[DFT-PBEsol] Ba2BiTaO6 (R-3) (remark: doubtful): directional harmonic mean hole mass ⟨1/mh*⟩⁻¹ = 0.413 m0
[DFT-PBEsol] alpha-PbO2-type TiO₂, +0.8% uniaxial deformation along [001]: directional harmonic mean hole mass ⟨1/mh*⟩⁻¹ = 1.427 m0, strain energy Es = 0.480 meV per atom, axial stress under uniaxial loading (tensile positive) = 2.108 GPa; vs experiment: unstrained TiO2 (anatase, I41/amd): hole mass 0.8 m_e (298 K)
[DFT-PBEsol] BeCd2S2Se (P3m1): directional harmonic mean hole mass ⟨1/mh*⟩⁻¹ = 0.300 m0
[rev-vdW-DF2] lutetium titanium oxide Lu₄Ti₃O₁₂ (R-3), at a pressure of 4 GPa: directional harmonic mean hole mass ⟨1/mh*⟩⁻¹ = 0.924 m0
[RPBE] Sc3BN4 (Pm), at 9 GPa: directional harmonic mean hole mass ⟨1/mh*⟩⁻¹ = 1.052 m0
[DFT (LDA)] wurtzite MgTe, +3% uniaxial deformation along [1-100]: directional harmonic mean hole mass ⟨1/mh*⟩⁻¹ = 0.422 m0, axial stress under uniaxial loading (tensile positive) = 1.117 GPa
[DFT-PBE] indium gallium aluminum oxide InGaAl₂O₆ (R3), biaxial ε∥ = -3%, (10-10) plane (remark: doubtful): directional harmonic mean hole mass ⟨1/mh*⟩⁻¹ = 1.706 m0
[rev-vdW-DF2] B₃Al₃N₅P (P3m1): directional harmonic mean hole mass ⟨1/mh*⟩⁻¹ = 0.381 m0
[DFT-r2SCAN] hafnium zirconium oxide HfZr₃O₈ (C2/m) (remark: doubtful): directional harmonic mean hole mass ⟨1/mh*⟩⁻¹ = 0.708 m0
[r2SCAN+D3(BJ)] Li2AgCl3 (Immm): directional harmonic mean hole mass ⟨1/mh*⟩⁻¹ = 1.332 m0
[DFT-PBE] W2SSe3, sheet, +3% uniaxial strain in its plane, at right angles to a shortest lattice vector, other dimensions held (remark: doubtful): directional harmonic mean hole mass ⟨1/mh*⟩⁻¹ = 0.422 m0
[DFT-PBEsol] Li2TaSbO6 (R-3): directional harmonic mean hole mass ⟨1/mh*⟩⁻¹ = 2.132 m0, Voigt–Reuss–Hill shear modulus = 104.5 GPa, Hill Young's modulus EH = 256.2 GPa, elastic stiffness c11 = 279.7 GPa, elastic stiffness c12 = 60.27 GPa
[DFT-PBE] BaTiO₂S (Pm), -1.6% uniaxial deformation along [010]: directional harmonic mean hole mass ⟨1/mh*⟩⁻¹ = 0.721 m0, strain energy Es = 1.371 meV per atom, axial stress under uniaxial loading (tensile positive) = -1.453 GPa
[PW91] Al₄Sb₃Bi (P-4m2): directional harmonic mean hole mass ⟨1/mh*⟩⁻¹ = 0.110 m0
[DFT-PBEsol] MgHgZnTe3 (C2221): directional harmonic mean hole mass ⟨1/mh*⟩⁻¹ = 0.211 m0, relative energy E_rel (reference: Imm2 ordering) = -0.163 meV per atom
[DFT-PBE] Sn₂SiGeO₈ (Immm), (001) in-plane biaxial strain of -2.25%, no out-of-plane cell relaxation: directional harmonic mean hole mass ⟨1/mh*⟩⁻¹ = 1.356 m0